bare amorphous HfO2, reaction [C6H7N]* + HfCl4 → [C6H7N]·HfCl4* at a full inhibitor layer of aniline (bound by aniline → C6H6N* + H*; 1.7 per nm²), 1.19 nm² cell
functional: rev-vdW-DF2//r2SCAN+rVV10
remark: not checked against measurements; an unconfirmed saddle; one patch of a glass that a learned potential made
ΔE‡ relative to the separated reactants: -0.67 eV
energy barrier with respect to the adsorbed state: 1.21 eV